{"compound": "surface-hydroxylated α-Al2O3(0001) with bridge-bonded OH at an areal density of 15.3 nm⁻²", "system": "band of the O-H stretch of OH bonded to two Al (the lower in wavenumber of 2 such; one mode per cell) at the reacting site before the step O-H* + SiH2Cl2 → O-SiH2Cl* + HCl, 1.4 nm² cell", "method": "rev-vdW-DF2", "remark": "not checked against measurements", "surface-normal component of the infrared intensity per cell [km/mol]": 6.3}
{"compound": "non-crystalline In-Ga oxide of metal composition In:Ga = 1:2", "system": "O atom (neighbours Ga at 1.84 Å (which has 4 O), Ga at 1.85 Å (4 O), In at 2.20 Å (4 O); 3.03 Å from the defect) at an O vacancy (charge +1; the missing O was bonded to 1 In and 2 Ga; nearest metals Ga at 1.7 Å, In at 2.1 Å, Ga at 2.5 Å, In at 3.1 Å and Ga at 3.6 Å)", "method": "LAK on r²SCAN geometries", "remark": "a learned potential made the glass; this form is never the stable one in HSE06", "integrated s spin density within the atom's PAW sphere [electrons]": 0.009, "p spin population ρ_p inside the atom's PAW sphere [electrons]": 0.066}
{"compound": "Si(100)-(2×1):H with one H on each dimer atom", "system": "etch step (*Si)2SiCl2 + HCl(g) → (*Si)SiCl3 + *SiH (HCl breaking the Si-Si back bond; once the site has reacted with 1 HCl), 1.18 nm² cell", "method": "rev-vdW-DF2//r²SCAN+rVV10", "remark": "not checked against measurements", "initial-state adsorption energy E_ads (negative values indicate binding) [eV]": -0.18, "reaction energy relative to the separated reactants, at the most favorable site found [eV]": -0.53}
{"compound": "α-cristobalite SiO2(101) with 4.9 Q³ silanols/nm²", "system": "C atom (in C2H5Al; bonded to 2 H and Al) of the adsorbed product of the step O-AlMe2* + H → O-AlMe(CH2)* + H2 (earlier: AlMe3 monomer binds at O-H and loses Me as CH4), coverage 0.61 per nm²", "method": "r²SCAN ΔSCF on r²SCAN+rVV10 geometries", "remark": "not checked against measurements; the product may have lower forms; less sure, as electrons probably drifted into a level that the hole pulls down; about the mean of a spin-split line", "ΔE_B(C 1s) relative to gaseous Me3Al (reference C bound to 3 H and Al) [eV]": 0.29, "final-state (screening) part of the C 1s shift (relative to C bonded to 3 H and Al in gaseous AlMe3) [eV]": -0.70}
{"compound": "amorphous mixed oxide of indium, gallium and zinc in the atomic proportions 5:1:6", "system": "O atom (bonded to 1 In and 3 Zn at 1.93 to 2.17 Å), defect-free, quenched sample 3", "method": "HSE06 on r²SCAN geometries", "remark": "such values missed their lab check; a learned potential made the glass", "NQCC C_Q for ¹⁷O [MHz]": -2.09}
{"compound": "substitutional defect Bi_In in an unsupported InSe sheet one monolayer thick", "method": "HSE06 hybrid DFT", "remark": "not checked against measurements", "neutral defect formation energy (solid bismuth and solid indium references) [eV]": 1.74}
{"compound": "B(CH3)3 + Zn(C2H5)2 → B(CH2CH3)(CH3)2 + Zn(C2H5)(CH3) (gas-phase ligand exchange)", "method": "r²SCAN-D4//ωB97X-D3(BJ)", "remark": "not checked against measurements", "singlet TS enthalpy at 298 K with respect to the isolated reactants (step 1 of 2) [kJ/mol]": 8.9}
{"compound": "amorphous HfO2 with 6.7 OH/nm²", "system": "(cyclopentadienyl)tris(dimethylamido)hafnium adsorbed on a full inhibitor layer of hexanethiol (bound by HexSH + OH* → C6H13S* + H2O; 4.2 per nm²), less one molecule per cell,, 1.19 nm² cell", "method": "r²SCAN+rVV10", "remark": "not checked against measurements; one patch of a glass that a learned potential made; the reference layer relaxed to a lower form", "adsorption energy for molecular (undissociated) adsorption, negative if favourable [eV]": -0.90}
{"compound": "Mg in place of one Al atom in the top plane of the Al/Ni-terminated NiAl(110) surface", "method": "RPBE on rescaled rev-vdW-DF2 geometries", "remark": "the same calculation in rev-vdW-DF2 missed its lab check on pure metals", "Mg_Al defect formation energy with chemical potentials from solid Mg and solid Al [eV]": 0.38, "E_seg (vs. equivalent site 4.2 Å deep, negative when this site is preferred) [eV]": -0.50}
{"compound": "gaseous MoCpF2", "system": "name: (cyclopentadienyl)difluoromolybdenum", "method": "ωB97X-D3(BJ)", "remark": "a ground state's spin is unsure", "minimum Mo–C distance between central atom and ligand [angstrom]": 2.325, "maximum Mo–C distance (central atom to ligand) [angstrom]": 2.368, "distance between the central Mo atom and a coordinating F atom [angstrom]": 1.914, "Cp(centroid)–Mo–F angle [°]": 135, "angle between two Mo–F bonds [°]": 89}
{"compound": "amorphous InGaZnO4 (cooled at 270 K/ps)", "system": "O atom (bonded to 2 In, 1 Ga and 1 Zn; 2.93 Å from the defect) at an O vacancy holding one H (charge -1; as H on metal; the missing O was bonded to 2 In and 2 Zn; nearest metals Zn at 1.8 Å, In at 2.1 Å, Zn at 2.1 Å, In at 2.4 Å and Ga at 3.3 Å)", "method": "LAK on r²SCAN geometries", "remark": "such values missed their lab check; a learned potential made the glass; it may ionize in a larger cell; metals trap two of the electrons, and in HSE06 such forms are almost never as stable as charge +1", "NQCC C_Q for ¹⁷O [MHz]": -1.89}
{"compound": "amorphous In-Ga-Zn oxide (In:Ga:Zn = 5:1:3)", "system": "In atom (neighbours O at 2.07, 2.09, 2.12, 2.17 and 2.35 Å; nearest metal Zn at 2.95 Å; 4.14 Å from the defect) at an O vacancy (charge +1; the missing O was bonded to 4 In; nearest metals In at 1.9 Å, In at 2.1 Å, In at 2.1 Å, In at 2.5 Å and Zn at 3.2 Å)", "method": "HSE06 on r²SCAN geometries", "remark": "not checked against measurements; a learned potential made the glass; the structure isn't a minimum in HSE06; it may ionize in a larger cell; this method's Ga and In couplings were 30 to 70% too small in two measured radicals; the isotropic part lacks core polarization; this form is never the stable one in HSE06", "¹¹⁵In Fermi contact hyperfine coupling [MHz]": 92.0, "principal ¹¹⁵In hyperfine coupling constant of least magnitude [MHz]": 89.0, "second-strongest principal hyperfine coupling to the indium-115 nucleus [MHz]": 89.0, "strongest principal hyperfine coupling to the indium-115 nucleus [MHz]": 98.0}
{"compound": "ferroelectric LiTaO3", "system": "point defect Ru_i, in the growth that favours it most, with chemical potentials relative to the elements of 0 eV for Ru", "method": "r²SCAN with HSE06 band edges", "remark": "a lower state may be missing; not checked against measurements", "E_form at the VBM (q = +3) [eV]": -6.57, "E_form at the VBM (q = +2) [eV]": -3.83, "E_form at the VBM (q = 0) [eV]": 5.22, "formation energy with the Fermi level at midgap [eV]": 1.59}
{"compound": "clean TiN(100)", "system": "reaction [C4H9O3P]H* + MoO2Cl2 → [C4H9O3P]MoO2Cl* + HCl at a full inhibitor layer of butylphosphonic acid (bound by BuPO3H2 → PC4H10O3* + ½ H2; 5.6 per nm²), less one molecule per cell,, 1.78 nm² cell, gas at 10 Pa", "method": "transition-state theory on optB88-vdW//r²SCAN+rVV10", "remark": "not checked against measurements; from a constrained structure, not a true saddle; the top may be a constrained point on the way into the layer; with estimated vibrations", "log10 of the reverse rate constant in s⁻¹ at 400 °C": 11.1, "log10 of the reaction probability per surface collision at 400 °C": -5.6}
{"compound": "fcc Cu(111) with one surface Cu vacancy per cell", "system": "89 Å² surface cell", "method": "r²SCAN + Boltzmann transport", "remark": "this method missed its lab check", "surface diffuseness 1 − p (0 = fully specular)": 0.313, "resistivity size-effect coefficient per surface, Δρ × t, thick-film limit [μΩ cm nm]": 3.65, "cross section for diffuse scattering per defect [Å²]": 10.1, "increase in ρt over the clean surface, normalized to 1 defect per nm² [μΩ cm nm]": 1.18}
{"compound": "HF on the (211) surface of rhodium", "method": "rev-vdW-DF2", "adsorbate F–H bond length [angstrom]": 0.96}
{"compound": "Si–Cl bond scission by HF2⁻(aq) in the SiH(SiH3)2–Cl cluster representing a halogen-etched Si surface", "system": "3 further explicit waters, etchant at 1 mol/L, associative path", "method": "ωB97M-V/SMD//B3LYP-D4", "remark": "this method missed its lab check", "free energy of the pre-reaction complex with respect to the isolated reactants at 25 °C [kJ/mol]": 17.4, "ΔG(INT) vs. separated reactants (adduct, 25 °C) [kJ/mol]": -9.0, "ΔG of the product complex vs. separated reactants (25 °C) [kJ/mol]": -27.1}
{"compound": "amorphous indium gallium zinc oxide (In:Ga:Zn = 1:1:2 in atomic ratio) with interstitial hydrogen", "system": "charge -1, with H bonded to Ga at 1.56 Å, Zn at 2.06 Å, and 2.29 Å from the nearest O", "method": "r2SCAN meta-GGA", "remark": "a learned potential made the glass; this method's wavenumbers just missed their lab check", "highest harmonic wavenumber of H [1/cm]": 1982, "Bader charge of H [e]": -0.42}
{"compound": "non-crystalline In-Zn oxide of metal composition In:Zn = 2:1", "system": "In atom (bonded to 6 O at 2.07 to 2.34 Å), defect-free, quenched sample 1", "method": "HSE06 on r²SCAN geometries", "remark": "such values missed their lab check, which had only other elements; a learned potential made the glass; the sign means little, as η is near 1", "quadrupole coupling constant C_Q of ¹¹⁵In [MHz]": -253}
{"compound": "hydrogenated amorphous silicon-carbon alloy (a-SiC:H) with 42 at.% H (model composition Si40C44H60)", "system": "one N2 molecule", "method": "r²SCAN+rVV10", "remark": "not checked against measurements; the glass is a bond-switching model; in some cells the top is approximate, as no saddle converged", "median permeation activation energy E_P (5 cells, maximum along the most favorable pathway through the glass, measured from the free gas) [eV]": 1.97, "ZPVE-corrected permeation energy barrier (top of the easiest percolation path through the glass, free gas taken as zero, median over 5 cells) [eV]": 2.03, "migration barrier from the lowest-energy site to the highest saddle point on the most favorable path through the glass, median across 5 simulation cells [eV]": 1.88, "diffusion barrier height ΔE‡ + ΔZPE (highest point of the easiest path through the glass minus the lowest site, median of 5 cells) [eV]": 1.88}
{"compound": "the aqueous cleavage of the Si-O bond of Si(CH3)(OH)2-OSiH3 (a cluster model of a low-k organosilicate) by HF with HCl", "system": "3 further explicit waters, etchant at 1 mol/L, its parts already together, associative path", "method": "ωB97M-V/SMD//B3LYP-D4", "remark": "this method missed its lab check; the change with temperature is unreliable", "maximum Gibbs energy rise from the reactants or any minimum to a later transition state at 80 °C [kJ/mol]": 67.9, "log10 of the Eyring rate constant per bond (s⁻¹) at 80 °C and 1 M preassociated etchant": 2.8}
{"compound": "argutite (GeO2)", "system": "point defect In_Ge", "method": "DD-RSH-CAM", "In–O nearest-neighbour bond length for charge 0 [angstrom]": 2.02, "In dopant offset from the lattice site at q = 0 [angstrom]": 0.11, "In–O nearest-neighbour bond length for charge -1 [angstrom]": 2.06, "In dopant offset from the lattice site at q = -1 [angstrom]": 0.00}
{"compound": "amorphous mixed oxide of indium, gallium and zinc in the atomic proportions 3:1:2", "system": "Zn atom (neighbours O at 1.87, 1.97 and 1.99 Å; H at 1.91 Å; nearest metal In at 3.02 Å; 1.91 Å from the defect) at an O vacancy holding one H (charge +1; as H on metal; the missing O was bonded to 3 In and 1 Zn; nearest metals Zn at 2.0 Å, In at 2.2 Å, In at 2.5 Å, In at 2.5 Å and In at 3.6 Å)", "method": "r2SCAN meta-GGA", "remark": "not checked against measurements; a learned potential made the glass; without the cell's charged background, about 0.2 eV higher per unit of positive charge; with the core hole its sign may differ", "initial-state zinc 1s core-electron binding energy minus its mean value in the film without defects [eV]": 0.74, "ΔE_B(Zn 1s, initial state) with respect to the same site in the defect-free cell [eV]": 0.71}
{"compound": "dissociative electron capture by gaseous AsHCl2 to give AsCl2⁻ and atomic hydrogen", "method": "B2GP-PLYP-D3(BJ)//ωB97X-D3(BJ)", "remark": "not checked against measurements; a ground state's spin is unsure", "minimum energy thermochemically required for the reaction at 0 K [eV]": 0.96}
{"compound": "gas-phase reaction between WOCl4 and H2O yielding the addition product W(OH)2Cl4", "method": "PW6B95-D3(BJ)//ωB97X-D3(BJ)", "remark": "not checked against measurements", "ΔH‡ (298 K, singlet path, vs. separated reactants) [kJ/mol]": 85.1}
{"compound": "reaction Ru(C6H6)(chd)* → Ru(chd)* + C6H6* on Ru(0001) precovered with 7.5 O per nm²", "system": "1.59 nm² cell, chd: 1,3-cyclohexadiene", "method": "harmonic transition-state theory on optB88-vdW//rev-vdW-DF2", "remark": "the same calculation in rev-vdW-DF2 missed its lab check on clean surfaces' barriers; any barrier to entering the layer is left out; DFT didn't follow the whole path; the saddle is mainly another motion than the bond's breaking; may be too fast, as any rise to the separated fragments isn't counted", "log10(s_r) at 300 °C, with s_r the reactive sticking coefficient without blocking by the layer": -2.8}
{"compound": "breakup of surface-bound SiHCl2 into surface-bound SiCl2 and H fragments on (021)-oriented, Si-terminated C49 TiSi2 (crystal axes chosen so that a < c < b)", "method": "harmonic transition-state theory on r²SCAN+rVV10//rev-vdW-DF2", "remark": "the same calculation in rev-vdW-DF2 missed its lab check on barriers", "log10 k_f(200 °C) in s⁻¹": 7.5, "log10 k_f(300 °C) in s⁻¹": 8.5, "log10 k_f(400 °C) in s⁻¹": 9.2, "log10 of the backward rate constant in site⁻¹ s⁻¹ at 300 °C and unit coverages": 5.4}
{"compound": "the aqueous cleavage of the Si-B bond of Si(OH)3-BH3⁻ (a cluster model of boron-doped silicon) by HF2⁻", "system": "3 further explicit waters, etchant at 1 mol/L, direct path with no adduct", "method": "ωB97M-V/SMD//B3LYP-D4", "remark": "this method missed its lab check; continuum solvation is poor at so high a charge", "maximum Gibbs energy rise from the reactants or any minimum to a later transition state at 25 °C [kJ/mol]": 106.3, "log10(k_Eyring/s⁻¹) per bond at 25 °C with 1 mol/L etchant": -5.8, "log10 of the dilute-limit bimolecular TST rate constant per bond in M⁻¹ s⁻¹ at 25 °C": -5.8}
{"compound": "gas-phase reaction HfEt(OMe)3 → Hf(OMe)3 + Et", "method": "a collision-limit estimate on CCSD(T)//PBE0-D3(BJ)", "remark": "not checked against measurements", "log10(k∞,max/s⁻¹) at 200 °C": -11.6, "log10(k∞,max/s⁻¹) at 300 °C": -5.9, "log10(k∞,max/s⁻¹) at 400 °C": -1.9}
{"compound": "clean W(110)", "system": "F atom (in F4Mo; bonded to Mo, and to W of the surface; one of 3 alike) of reacted MoF6 (split into F4Mo (on W) and 2 × F (on W)), coverage 0.88 per nm²", "method": "PBEsol ΔSCF on r²SCAN+rVV10 geometries", "remark": "not checked against measurements; other products may be lower", "chemical shift of the fluorine 1s binding energy relative to fluorine bonded to molybdenum in MoF6 vapour, corrected by adding the work function of the adsorbate-free surface [eV]": -3.51}
{"compound": "ZrPtSi", "space_group": "Pnma, No. 62", "system": "r2SCAN structure, axes b < a < c", "method": "LAK + Boltzmann transport with a constant mean free path", "remark": "the same calculation in r2SCAN missed its lab check; the mean Hall coefficient's sign depends on the scattering that is assumed", "ordinary low-field Hall coefficient R_H for B ∥ a at 295 K (negative for electrons) [×10⁻¹⁰ m³/C]": -154, "normal Hall coefficient at 295 K (low field along b, negative for n-type conduction) [×10⁻¹⁰ m³/C]": 68.0, "ordinary Hall resistivity per unit field ρ_H/B at 295 K for weak B along c (negative for electron-like conduction) [×10⁻¹⁰ m³/C]": 83.7, "ordinary Hall effect (OHE) coefficient averaged over orientations at 295 K (weak field, negative for electrons) [×10⁻¹⁰ m³/C]": -0.740}
{"compound": "TiO2 in the rutile structure with Pb on 1 of the Ti sites and F on 2 of the O sites in 8 formula units", "system": "lowest arrangement found, stress-free, space group Imm2, the ideal rutile cell's axes a ≤ b, single domain at 0 K and fixed strain", "method": "r²SCAN+rVV10 with PBEsol's Born charges and ε∞", "remark": "this method missed its lab check; undoped rutile TiO2 comes out much too soft", "directionally averaged static relative permittivity ε_r": 34.2, "static relative permittivity along the a axis": 34.4, "static dielectric constant along b": 34.4, "static permittivity ε_c": 33.9}